## hydroxylated hexagonal La2O3(0001), with 10.0 OH per nm², reaction O-H* + Hf(NMe2)4 → O-Hf(NMe2)3* + HNMe2 (Hf(NMe2)4 = tetrakis(dimethylamido)hafnium), 1.20 nm² cell, gas at 10 Pa
transition-state theory on optB88-vdW//r2SCAN+rVV10 results
remark: r2SCAN+rVV10 missed its lab check on sticking probabilities; a lower path may exist; includes a rearrangement of the surface; other bonds change too; the slab has a lower form; the surface has many forms, and lower ones may exist
log10 of the net rate per site in s⁻¹, ignoring competing reactions (150 °C): 4.1
log10 of the net rate per site in s⁻¹, ignoring competing reactions (250 °C): 4.1
log10 of the net rate per site in s⁻¹, ignoring competing reactions (350 °C): 4.0
log10 of the net rate per site in s⁻¹, ignoring competing reactions (450 °C): 3.3

## bare (111) face of copper, reaction Si(NCO)4 → Si(NCO)3* + NCO* at a full inhibitor layer of butanethiol (bound by BuSH → C4H9S* + ½ H2; 6.1 per nm²), less one molecule per cell,, at a gas pressure of 10 Pa, in a 1.48 nm² simulation cell
transition-state theory on optB88-vdW//r2SCAN+rVV10 results
remark: not checked against measurements; a higher saddle may lie on the way; from a constrained structure, not a true saddle; the product can fall back, so it assumes a further step that takes 1 s; with estimated vibrations
log10 of the net rate per site in s⁻¹, ignoring competing reactions (150 °C): -29.3
log10 of the net rate per site in s⁻¹, ignoring competing reactions (250 °C): -26.5
log10 of the net rate per site in s⁻¹, ignoring competing reactions (350 °C): -24.5

## pristine (100) surface of TiN, reaction [C5HF6O2]* + Mo(CO)6 → [C5HF6O2]Mo(CO)5* + CO at a full inhibitor layer of hexafluoroacetylacetone (enol) (bound by Hhfac → C5HO2F6* + ½ H2; 2.8 per nm²), at a gas pressure of 10 Pa, in a 1.78 nm² simulation cell
transition-state theory on rev-vdW-DF2//r2SCAN+rVV10 results
remark: not checked against measurements; from a constrained structure, not a true saddle; its electronic state is in doubt; the final products' energy is unknown; with estimated vibrations
log10 of the net rate per site in s⁻¹, ignoring competing reactions (150 °C): -61.2
log10 of the net rate per site in s⁻¹, ignoring competing reactions (250 °C): -49.9
log10 of the net rate per site in s⁻¹, ignoring competing reactions (350 °C): -42.2

## (0001)-oriented β-Si3N4 surface exposing 6.0 Si-H sites/nm² and 6.0 NH sites/nm², reaction Si-H* + HfCp(NMe2)3 → Si-NMe2* + HfH(C5H5)(NMe2)2 (HfCp(NMe2)3 = (cyclopentadienyl)tris(dimethylamido)hafnium), at a gas pressure of 10 Pa, in a 1.50 nm² simulation cell
transition-state theory on HSE06-D3(BJ)//r2SCAN+rVV10 results
remark: r2SCAN+rVV10 missed its lab check on sticking probabilities; with estimated vibrations
log10 of the net rate per site in s⁻¹, ignoring competing reactions (150 °C): -15.3
log10 of the net rate per site in s⁻¹, ignoring competing reactions (250 °C): -13.5
log10 of the net rate per site in s⁻¹, ignoring competing reactions (350 °C): -12.2
log10 of the net rate per site in s⁻¹, ignoring competing reactions (450 °C): -11.3

## bare (110) face of molybdenum, reaction [C2H5S]* + Mo(CO)6 → [C2H5S]Mo(CO)5* + CO at a full inhibitor layer of diethyl sulfide (bound by Et2S → C2H5S* + C2H5*; 2.6 per nm²), at a gas pressure of 10 Pa, in a 1.54 nm² simulation cell
transition-state theory on r2SCAN+rVV10 results
remark: not checked against measurements; from a constrained structure, not a true saddle; with estimated vibrations
log10 of the net rate per site in s⁻¹, ignoring competing reactions (150 °C): -9.6
log10 of the net rate per site in s⁻¹, ignoring competing reactions (250 °C): -7.3
log10 of the net rate per site in s⁻¹, ignoring competing reactions (350 °C): -6.0

## bare (110) face of tungsten, reaction [C4H9S]* + Mo(NtBu)2(NMe2)2 → NMe2* + [C4H9S]Mo(NtBu)2(NMe2) (Mo(NtBu)2(NMe2)2 = bis(tert-butylimido)bis(dimethylamido)molybdenum) at a full inhibitor layer of butanethiol (bound by BuSH → C4H9S* + ½ H2; 6.1 per nm²), at a gas pressure of 10 Pa, in a 1.48 nm² simulation cell
transition-state theory on rev-vdW-DF2//r2SCAN+rVV10 results
remark: not checked against measurements; an inhibitor lifts off the surface, over an unknown barrier; from a constrained structure, not a true saddle; the final products' energy is unknown; with estimated vibrations
log10 of the net rate per site in s⁻¹, ignoring competing reactions (150 °C): -105.2
log10 of the net rate per site in s⁻¹, ignoring competing reactions (250 °C): -86.3
log10 of the net rate per site in s⁻¹, ignoring competing reactions (350 °C): -73.5

## bare cubic TaN(100), distorted, reaction [C6H5N]H* + Hf(NMe2)4 → [C6H5N]Hf(NMe2)3* + HNMe2 (Hf(NMe2)4 = tetrakis(dimethylamido)hafnium) at a full inhibitor layer of aniline (bound by aniline → C6H6N* + ½ H2; 3.9 per nm²), 1.54 nm² cell, gas at 10 Pa
transition-state theory on r2SCAN+rVV10 results
remark: not checked against measurements; from a constrained structure, not a true saddle; its electronic state is in doubt; the final products' energy is unknown; the ideal slab's distortion is peculiar to this cell; with estimated vibrations
log10 of the net rate per site in s⁻¹, ignoring competing reactions (150 °C): -51.5
log10 of the net rate per site in s⁻¹, ignoring competing reactions (250 °C): -43.4
log10 of the net rate per site in s⁻¹, ignoring competing reactions (350 °C): -37.8

## wz-CoO(0001) with 5.7 bridging OH nm⁻², as a model of the native oxide on cobalt, reaction O-H* + Mo(cht)(CO)3 → O-Mo(CO)3(cht·H)* (Mo(cht)(CO)3 = tricarbonyl(cycloheptatriene)molybdenum), at a gas pressure of 10 Pa, in a 1.40 nm² simulation cell
transition-state theory on HSE06-D3(BJ)//r2SCAN+rVV10 results
remark: r2SCAN+rVV10 missed its lab check on sticking probabilities; includes a rearrangement of the surface; the adsorbed molecule has a nearly broken bond; the product can fall back, so it assumes a further step that takes 1 s; with estimated vibrations
log10 of the net rate per site in s⁻¹, ignoring competing reactions (150 °C): -15.2
log10 of the net rate per site in s⁻¹, ignoring competing reactions (250 °C): -14.6
log10 of the net rate per site in s⁻¹, ignoring competing reactions (350 °C): -14.6
log10 of the net rate per site in s⁻¹, ignoring competing reactions (450 °C): -14.6

## pristine amorphous HfO2, reaction Ru(EtCp)2 → Ru(EtCp)* + EtCp* (Ru(EtCp)2 = bis(ethylcyclopentadienyl)ruthenium), at a gas pressure of 10 Pa, in a 1.19 nm² simulation cell
transition-state theory on r2SCAN+rVV10 results
remark: this method missed its lab check on sticking probabilities; a lower path may exist; crowded by its periodic images; one patch of a glass that a learned potential made; the product can fall back, so it assumes a further step that takes 1 s
log10 of the net rate per site in s⁻¹, ignoring competing reactions (150 °C): -15.4
log10 of the net rate per site in s⁻¹, ignoring competing reactions (250 °C): -10.2
log10 of the net rate per site in s⁻¹, ignoring competing reactions (350 °C): -8.3
log10 of the net rate per site in s⁻¹, ignoring competing reactions (450 °C): -8.0

## (NH2 + H)/Si(100)-(2×1) (1 NH2 and 1 H per dimer, all NH2 on the same side of the row), reaction N-H* + HfCl4 → N-HfCl3* + HCl, at a gas pressure of 10 Pa, in a 1.18 nm² simulation cell
transition-state theory on HSE06-D3(BJ)//r2SCAN+rVV10 results
remark: r2SCAN+rVV10 missed its lab check on sticking probabilities; the adsorbed by-product has given its proton to another atom; with estimated vibrations
log10 of the net rate per site in s⁻¹, ignoring competing reactions (150 °C): -8.8
log10 of the net rate per site in s⁻¹, ignoring competing reactions (250 °C): -4.0
log10 of the net rate per site in s⁻¹, ignoring competing reactions (350 °C): -0.9
log10 of the net rate per site in s⁻¹, ignoring competing reactions (450 °C): 0.2

## disordered RuO2 layer on Ru(0001), with 3.8 OH per nm² (a model of ruthenium's native oxide), carrying the product of O-H* + RuO4 → O-RuO3(OH)*, reaction RuO3(OH)* + H2 → (RuO3(OH)·H2)* (with its H-H bond parted), at a gas pressure of 10 Pa, in a 1.57 nm² simulation cell
transition-state theory on r2SCAN+rVV10 results
remark: not checked against measurements; one patch of a glass that a learned potential made; the reference surface relaxed to a lower form; the surface rearranged as it relaxed
log10 of the net rate per site in s⁻¹, ignoring competing reactions (150 °C): -7.8
log10 of the net rate per site in s⁻¹, ignoring competing reactions (250 °C): -5.8
log10 of the net rate per site in s⁻¹, ignoring competing reactions (350 °C): -4.5
log10 of the net rate per site in s⁻¹, ignoring competing reactions (450 °C): -3.5

## pristine amorphous Al2O3, reaction Hf(OtBu)4 → Hf(OtBu)3* + OtBu* (Hf(OtBu)4 = tetrakis(tert-butoxo)hafnium), at a gas pressure of 10 Pa, in a 1.11 nm² simulation cell
transition-state theory on ωB97M-V//r2SCAN+rVV10 results
remark: r2SCAN+rVV10 missed its lab check on sticking probabilities; an upper limit; crowded by its periodic images; no saddle was found; one patch of a glass that a learned potential made
log10 of the net rate per site in s⁻¹, ignoring competing reactions (150 °C): 4.1
log10 of the net rate per site in s⁻¹, ignoring competing reactions (250 °C): 4.0
log10 of the net rate per site in s⁻¹, ignoring competing reactions (350 °C): 4.0
log10 of the net rate per site in s⁻¹, ignoring competing reactions (450 °C): 4.0